Crystal	Symmetry	Theory	Formation energy [eV/atom]
BaRh2Cu	R-3m	MS-PBEl	-0.1
BSe	P-3m1	r²SCAN+rVV10	-0.2
RuNi2Zn3 intermetallic	P4/mmm	r2SCAN meta-GGA	-0.1
Sr4Sn2TeSe5	C2/m	MACE-MPA-0 (machine-learned potential)	-1.4
VMnIn2	F-43m	r2SCAN meta-GGA	0.4
AuInTe4 (gold indium telluride)	C2/m	DFT (PBEsol)	-0.1
HfZrMo2Ge2 (hafnium zirconium molybdenum germanide)	I4mm	r2SCAN meta-GGA	-0.6
LaScNi2Ga2 intermetallic	P-3m1	SOGGA	-0.6